First-principles data

r²SCAN run on monoclinic Ag1 Ca4 Pd2 (Cm, monoclinic) finished: calculated band gap = 0.00 eV
r2SCAN+U run on monoclinic O5 Sr1 Ti1 V1 (C2/c, monoclinic) (remark: elastically unstable) finished: elastic constant (C44) = 12.2 GPa, elastic constant (C55) = 73.9 GPa, elastic constant (C66) = 39.5 GPa, elastic constant (C15) = 44.0 GPa, elastic constant (C25) = 2.4 GPa, elastic constant (C35) = -14.7 GPa
r²SCAN run on tetragonal Al1 B2 Mn5 Ti2 (P4/mbm, tetragonal) finished: electrons per atom (filled shells, Ti 3d) = 2.9, band centre from the Fermi level (filled shells, Ti 3d) = -1.93 eV, electrons per atom (filled shells, Mn 3d) = 5.8, band centre from the Fermi level (filled shells, Mn 3d) = -2.33 eV, electrons per atom (filled shells, Al 3p) = 2.6, band centre from the Fermi level (filled shells, Al 3p) = -3.27 eV
r²SCAN run on tetragonal In3 Zr2 (P4/m, tetragonal) finished: interband ε2 (3 eV) = 17, interband ε2 (5 eV) = 11
r2SCAN+U run on orthorhombic Au1 Co1 O4 Rb2 (Amm2, orthorhombic) finished: magnetic moment = 0.00 μB/atom
r²SCAN run on orthorhombic Cu4 Ni1 Zn3 (Immm, orthorhombic) finished: states at the Fermi level per eV per atom of its element (Ni 3d) = 0.40, states at the Fermi level per eV per atom of its element (Cu 3d) = 0.065, states at the Fermi level per eV per atom of its element (Zn 3d) = 0.007
r2SCAN + SOC run on Ba3OTe2 (Pnma) finished: valence spin splitting = 0.00 meV, valence spin splitting coefficient α = 0.00 eV Å, conduction spin splitting = 0.00 meV, conduction spin splitting coefficient α = 0.00 eV Å
r2SCAN+U run on monoclinic B6 Ca1 Cu6 O18 Sr2 (C2, monoclinic) finished: field gradient Vzz (Ca) = 0.69 ×10²¹ V/m², field gradient's asymmetry (Ca) = 0.36, quadrupole coupling size (Ca) = 0.679 MHz, highest NQR line (Ca) = 0.144 MHz
r²SCAN run on monoclinic C1 Sc6 Se2 (P21/c, monoclinic) finished: volume = 19.6 Å³/atom
r²SCAN run on orthorhombic Co1 Ge2 Ni1 (Pmc21, orthorhombic) finished: elastic constant (C44) = 126 GPa, elastic constant (C55) = 131 GPa, elastic constant (C66) = 91.9 GPa
r2SCAN+rVV10 run on triclinic C19H15FO2 (P-1, triclinic) finished: energy above hull = 177 meV/atom, cohesive energy = 5.26 eV/atom, density = 1.40 g/cm³
r2SCAN+U+rVV10 run on tetragonal Fe1 I4 Zn1 (I-4, tetragonal) finished: electron density of states mass = 11 m_e, effective density of conduction states at 300 K = 9.6e+20 per cm³, distance to the next conduction band of its spin = 0.11 eV, hole mass = 2.1 m_e, hole density of states mass = 3.3 m_e, effective density of valence states at 300 K = 1.5e+20 per cm³